r2SCAN predicts that Cu2Ge (P4/nmm, no. 129) has a lattice constant a of 3.697 Å, a lattice constant c of 5.951 Å, a density of 8.153 g/cm³, a mean distance to the nearest neighbour of 2.464 Å and a shortest distance between two atoms of 2.419 Å.

r2SCAN predicts that MnPd2Al4 (C2/m, no. 12) has a volume of 15 Å³ per atom.